Within r²SCAN, a Zn atom (bonded to 4 O; 3.79 Å from the defect) at an O vacancy (charge +2; the missing O was bonded to 2 Ga and 1 Zn; nearest metals Ga at 1.6 Å, Ga at 2.4 Å, Zn at 2.8 Å, Ga at 3.4 Å and Ga at 3.6 Å) in amorphous Ga-Zn-O with Ga:Zn = 5:1 (remark: such values missed their lab check; a learned potential made the glass) is found to have a nuclear quadrupole coupling constant C_Q of ⁶⁷Zn of 11.0 MHz and an EFG asymmetry parameter η of 0.71.

Within r²SCAN, a Zn atom (bonded to 4 O; 3.52 Å from the defect) at an O vacancy holding one H (charge +1; as H on metal; the missing O was bonded to 1 Ga and 2 Zn; nearest metals Zn at 1.7 Å, Zn at 1.8 Å, Ga at 2.9 Å, Zn at 3.0 Å and Zn at 3.5 Å) in amorphous Ga-Zn-O with Ga:Zn = 1:5 (remark: such values missed their lab check; a learned potential made the glass; the sign means little, as η is near 1) is found to have a nuclear quadrupole coupling constant C_Q of ⁶⁷Zn of -17.0 MHz and an EFG asymmetry parameter η of 0.93.

A Zn atom (bonded to 4 O; 2.75 Å from the defect) (the lower in coupling of 2 such) at interstitial H (charge +1; as a hydroxyl; nearest metals In at 2.5 Å, Zn at 2.6 Å, In at 2.6 Å, Zn at 2.7 Å and Zn at 2.8 Å) in amorphous 2:1:3 indium-gallium-zinc oxide was studied in HSE06 on r2SCAN geometries (remark: such values missed their lab check; a learned potential made the glass), where its nuclear quadrupole coupling constant C_Q of ⁶⁷Zn equals -21.9 MHz.

A Zn atom (bonded to 4 O; 3.87 Å from the defect) at an O vacancy holding one H (charge -1; as H on metal; the missing O was bonded to 1 Ga and 3 Zn; nearest metals Zn at 1.7 Å, Ga at 1.7 Å, Zn at 1.8 Å, Zn at 2.1 Å and Zn at 3.7 Å) in amorphous Ga-Zn-O with Ga:Zn = 1:1 was studied in LAK on r2SCAN geometries (remark: such values missed their lab check; a learned potential made the glass; it may ionize in a larger cell; metals trap two of the electrons), where its nuclear quadrupole coupling constant C_Q of ⁶⁷Zn equals 19.1 MHz.

A Zn atom (bonded to 5 O; to 4 O without the defect; 2.28 Å from the defect) at an O vacancy (charge +2; the missing O was bonded to 3 In and 1 Zn; nearest metals In at 2.0 Å, Zn at 2.3 Å, In at 2.4 Å, In at 2.7 Å and In at 3.5 Å) in amorphous In-Zn-O with In:Zn = 1:3 was studied in LAK on r2SCAN geometries (remark: such values missed their lab check; a learned potential made the glass; includes a lasting rearrangement of the glass), where its nuclear quadrupole coupling constant C_Q of ⁶⁷Zn equals 10.8 MHz.

A Zn atom (bonded to 4 O; 2.75 Å from the defect) at an O vacancy holding two H (charge +2; as one H on metal and a hydroxyl; the missing O was bonded to 1 In and 3 Zn; nearest metals Zn at 1.7 Å, In at 1.9 Å, Zn at 2.2 Å, Zn at 2.7 Å and In at 3.3 Å) in amorphous In-Zn-O with In:Zn = 1:2 was studied in HSE06 on r2SCAN geometries (remark: such values missed their lab check; a learned potential made the glass), where its nuclear quadrupole coupling constant C_Q of ⁶⁷Zn equals 25.4 MHz.

Within HSE06 on r2SCAN geometries, a Zn atom (bonded to 4 O at 1.88 to 2.04 Å) in amorphous 4:1:1 indium-gallium-zinc oxide (no defects, quench #7) (remark: such values missed their lab check; a learned potential made the glass) is found to have a nuclear quadrupole coupling constant C_Q of ⁶⁷Zn of 26.8 MHz.

A Zn atom (bonded to 3 O at 1.84 to 1.97 Å) in amorphous In-Zn-O with In:Zn = 1:5 (no defects, quench #6) was studied in HSE06 on r2SCAN geometries (remark: such values missed their lab check; a learned potential made the glass), where its nuclear quadrupole coupling constant C_Q of ⁶⁷Zn equals 52.4 MHz.

Within r²SCAN, a Zn atom (bonded to 4 O; 2.61 Å from the defect) at interstitial H (charge -1; as H on metal; nearest metals In at 1.8 Å, Zn at 2.6 Å, In at 3.1 Å, Zn at 3.1 Å and Zn at 3.1 Å) in amorphous In-Zn-O with In:Zn = 1:1 (remark: such values missed their lab check; a learned potential made the glass; usually not the lowest form at this charge) is found to have a nuclear quadrupole coupling constant C_Q of ⁶⁷Zn of -23.4 MHz and an EFG asymmetry parameter η of 0.68.

Within LAK on r2SCAN geometries, a Zn atom (bonded to 4 O; 3.18 Å from the defect) at an O vacancy holding one H (charge +1; as H on metal; the missing O was bonded to 1 In, 1 Ga and 1 Zn; nearest metals Ga at 1.7 Å, In at 2.0 Å, Zn at 3.2 Å, Ga at 3.2 Å and In at 3.7 Å) in amorphous 3:2:1 indium-gallium-zinc oxide (remark: such values missed their lab check; a learned potential made the glass; includes a lasting rearrangement of the glass) is found to have a nuclear quadrupole coupling constant C_Q of ⁶⁷Zn of 24.9 MHz.

Within HSE06 on r2SCAN geometries, a Zn atom (bonded to 4 O; to 5 O without the defect; 3.57 Å from the defect) at interstitial H (charge -1; as a hydroxyl; nearest metals Zn at 2.2 Å, Zn at 2.4 Å, Ga at 2.4 Å, Zn at 2.7 Å and Zn at 2.8 Å) in amorphous 1:3:6 indium-gallium-zinc oxide (remark: such values missed their lab check; a learned potential made the glass; metals trap two of the electrons, and in HSE06 such forms are almost never as stable as charge +1; includes a lasting rearrangement of the glass) is found to have a nuclear quadrupole coupling constant C_Q of ⁶⁷Zn of 38.7 MHz.

Within r²SCAN, a Zn atom (bonded to 4 O at 1.95 to 2.07 Å) in amorphous 1:2:1 indium-gallium-zinc oxide (no defects, quench #5) (remark: such values missed their lab check; a learned potential made the glass) is found to have a nuclear quadrupole coupling constant C_Q of ⁶⁷Zn of -20.8 MHz and an EFG asymmetry parameter η of 0.71.

A Zn atom (bonded to 5 O at 2.03 to 2.08 Å) (the lower in coupling of 2 such) in amorphous 5:1:6 indium-gallium-zinc oxide (no defects, quench #5) was studied in HSE06 on r2SCAN geometries (remark: such values missed their lab check; a learned potential made the glass), where its nuclear quadrupole coupling constant C_Q of ⁶⁷Zn equals -10.2 MHz.

A Zn atom (bonded to 5 O; 3.59 Å from the defect) at interstitial H (charge -1; as H on metal; nearest metals In at 1.9 Å, In at 2.0 Å, In at 2.9 Å, Zn at 3.1 Å and Zn at 3.4 Å) in amorphous In-Zn-O with In:Zn = 5:1 was studied in LAK on r2SCAN geometries (remark: such values missed their lab check; a learned potential made the glass; usually not the lowest form at this charge), where its nuclear quadrupole coupling constant C_Q of ⁶⁷Zn equals 11.9 MHz.

A Zn atom (bonded to 4 O; 3.92 Å from the defect) at an O vacancy (charge 0; the missing O was bonded to 3 Zn; nearest metals Zn at 1.6 Å, Zn at 1.7 Å, Zn at 2.1 Å, Zn at 3.0 Å and Zn at 3.0 Å) in amorphous In-Ga-Zn oxide (In:Ga:Zn = 1:1:4) was studied in HSE06 on r2SCAN geometries (remark: such values missed their lab check; a learned potential made the glass), where its nuclear quadrupole coupling constant C_Q of ⁶⁷Zn equals -13.5 MHz.

A Zn atom (bonded to 4 O; 2.94 Å from the defect) at an O vacancy with one H 3.9 Å away (charge -1; as H on metal; the missing O was bonded to 4 Zn; the metals nearest to the vacant site are Zn at 1.6 Å, Zn at 1.8 Å, Zn at 1.9 Å, Zn at 2.1 Å and Zn at 2.9 Å) in amorphous Ga-Zn-O with Ga:Zn = 1:2 was studied in HSE06 on r2SCAN geometries (remark: such values missed their lab check; a learned potential made the glass; it may ionize in a larger cell; metals trap two of the electrons, and in HSE06 such forms are almost never as stable as charge +1), where its nuclear quadrupole coupling constant C_Q of ⁶⁷Zn equals 19.2 MHz.

A Zn atom (bonded to 4 O; 2.40 Å from the defect) at interstitial H (charge +1; as a hydroxyl; nearest metals Zn at 2.4 Å, Zn at 2.4 Å, Zn at 2.5 Å, In at 2.7 Å and Zn at 2.8 Å) in amorphous In-Ga-Zn oxide (In:Ga:Zn = 1:1:2) was studied in LAK on r2SCAN geometries (remark: such values missed their lab check; a learned potential made the glass; includes a lasting rearrangement of the glass), where its nuclear quadrupole coupling constant C_Q of ⁶⁷Zn equals -19.9 MHz.

Within r²SCAN, a Zn atom (bonded to 5 O; 2.43 Å from the defect) at interstitial H (charge -1; as a hydroxyl; nearest metals Ga at 2.4 Å, Zn at 2.4 Å, In at 2.7 Å, Ga at 3.0 Å and Ga at 3.0 Å) in amorphous 1:3:2 indium-gallium-zinc oxide (remark: such values missed their lab check; a learned potential made the glass; metals trap two of the electrons, and in HSE06 such forms are almost never as stable as charge +1) is found to have a nuclear quadrupole coupling constant C_Q of ⁶⁷Zn of 15.7 MHz and an EFG asymmetry parameter η of 0.06.

A Zn atom (bonded to 4 O; 2.05 Å from the defect) at an O vacancy (charge +2; the missing O was bonded to 2 Ga and 1 Zn; nearest metals Ga at 1.9 Å, Ga at 2.0 Å, Zn at 2.0 Å, Zn at 3.2 Å and Ga at 3.3 Å) in amorphous Ga-Zn oxide (Ga:Zn = 2:1) was studied in LAK on r2SCAN geometries (remark: such values missed their lab check; a learned potential made the glass; includes a lasting rearrangement of the glass), where its nuclear quadrupole coupling constant C_Q of ⁶⁷Zn equals 22.2 MHz.

A Zn atom (bonded to 4 O and 1 H; to 4 O without the defect; 1.86 Å from the defect) at interstitial H (charge -1; as H on metal; nearest metals Ga at 1.7 Å, Zn at 1.9 Å, Zn at 2.6 Å, Ga at 3.1 Å and Ga at 3.3 Å) in amorphous 1:4:1 indium-gallium-zinc oxide was studied in HSE06 on r2SCAN geometries (remark: such values missed their lab check; a learned potential made the glass; usually not the lowest form at this charge), where its nuclear quadrupole coupling constant C_Q of ⁶⁷Zn equals -21.7 MHz.

A Zn atom (neighbours O at 1.92, 1.93 and 1.94 Å; nearest metal In at 2.83 Å; 2.1 Å from the defect) at an O vacancy (charge +2; the missing O was bonded to 2 In and 2 Zn; nearest metals Zn at 2.1 Å, In at 2.4 Å, Zn at 2.5 Å, In at 2.7 Å and In at 3.2 Å) in amorphous In-Zn oxide (In:Zn = 2:1) was studied in LAK on r2SCAN geometries (remark: such values missed their lab check; a learned potential made the glass), where its nuclear quadrupole coupling constant C_Q of ⁶⁷Zn equals 47.4 MHz and its EFG asymmetry parameter η equals 0.23.

Within r²SCAN, a Zn atom (bonded to 4 O; 3.37 Å from the defect) at an O vacancy with one H 2.2 Å away (charge -1; as H on metal; the missing O was bonded to 1 In and 2 Ga; the metals nearest to the vacant site are Ga at 1.0 Å, Ga at 1.8 Å, In at 2.7 Å, In at 3.0 Å and Zn at 3.4 Å) in amorphous 2:1:1 indium-gallium-zinc oxide (remark: such values missed their lab check; a learned potential made the glass; metals trap two of the electrons, and in HSE06 such forms are almost never as stable as charge +1) is found to have a nuclear quadrupole coupling constant C_Q of ⁶⁷Zn of -11.0 MHz and an EFG asymmetry parameter η of 0.82.

Within r²SCAN, a Zn atom (bonded to 4 O; 3.53 Å from the defect) at an O vacancy holding one H (charge -1; as H on metal; the missing O was bonded to 2 In and 2 Zn; nearest metals In at 2.0 Å, Zn at 2.0 Å, In at 2.1 Å, Zn at 2.3 Å and Ga at 3.4 Å) in amorphous In-Ga-Zn oxide (In:Ga:Zn = 2:1:2) (remark: such values missed their lab check; a learned potential made the glass; it may ionize in a larger cell; metals trap two of the electrons, and in HSE06 such forms are almost never as stable as charge +1) is found to have a nuclear quadrupole coupling constant C_Q of ⁶⁷Zn of -9.3 MHz and an EFG asymmetry parameter η of 0.46.

Within HSE06 on r2SCAN geometries, a Zn atom (bonded to 4 O; 3.53 Å from the defect) at an O vacancy holding one H (charge -1; as H on metal; the missing O was bonded to 2 In and 2 Zn; nearest metals In at 1.6 Å, In at 2.0 Å, Zn at 2.1 Å, Zn at 3.2 Å and Zn at 3.5 Å) in amorphous 5:1:3 indium-gallium-zinc oxide (remark: such values missed their lab check; a learned potential made the glass; metals trap two of the electrons, and in HSE06 such forms are almost never as stable as charge +1) is found to have a nuclear quadrupole coupling constant C_Q of ⁶⁷Zn of 28.6 MHz.